First-principles data

Within r²SCAN with HSE06 band edges, a Ga-site vacancy (v_Ga) in VGaO4 (#12) (in the growth that favours it most) (remark: further charges may be stable) is found to have a defect formation energy with E_F halfway between the VBM and CBM of 3.84 eV.